Calculated properties

At the transition-state theory on rev-vdW-DF2//r²SCAN+rVV10 level, tricarbonyl(2,3-dimethylbutadiene)ruthenium adsorbed on a full inhibitor layer of butylphosphonic acid (bound by BuPO3H2 + OH* → PC4H10O3* + H2O; 3.4 per nm²), less one molecule per cell, on amorphous SiO2 surface bearing 4.1 OH groups per nm² (1.45 nm² surface unit cell, gas-phase pressure of 10 Pa) (remark: not checked against measurements; one patch of a glass that a learned potential made; the slab has a lower form; with estimated vibrations) shows a log10 of the equilibrium fractional coverage by the intact molecule, ignoring reactions (250 °C) of -8.4.